[rev-vdW-DF2] Co2Pt8ZnCd [I4/mmm], at 15 GPa: magnetization M = 0.43 Bohr magnetons per atom
[mBEEF] mercury rhodium fluoride HgRhF₆ [R-3, #148]: magnetization M = 0.12 Bohr magnetons per atom
[LDA] Ta-Mn-Ga compound TaMn₂Ga [P4/mmm, #123]: magnetization M = 0.56 Bohr magnetons per atom
[r²SCAN] iron zinc germanide Fe₆ZnGe [P4/mmm, #123], biaxially strained by -1.6% in the (001) plane: magnetization M = 1.84 Bohr magnetons per atom
[GGA-PBEsol] Ti-Cu compound TiCu₃ [Pm-3m, #221], lattice parameters set to TiPd₃ values: magnetization M = 0.32 Bohr magnetons per atom
[r²SCAN] LaMn2Ge2N [Cmmm], +2% biaxial strain in the (001) plane, other dimensions held: magnetization M = 0.00 Bohr magnetons per atom
[LDA] Fe-Ga compound Fe₅Ga [Cmmm, #65]: magnetization M = 1.63 Bohr magnetons per atom
[GGA-PBEsol] Mo-Mn-Ir-Ni compound MoMnIrNi [Pmmm, #47] (remark: doubtful): magnetization M = 0.36 Bohr magnetons per atom
[LDA+U] gadolinium rubidium sulfide GdRbS₂ [R-3m, #166]: magnetization M = 1.75 Bohr magnetons per atom
[RS-DDH] GdGa3O6 [R3]: magnetization M = 0.70 Bohr magnetons per atom
[AM05] VPt5 [Cmmm]: magnetization M = 0.10 Bohr magnetons per atom
[v2-sregTM] nickel nitride Ni₃N [P-6m2, #187], lattice parameters set to Mn₃N values: magnetization M = 0.15 Bohr magnetons per atom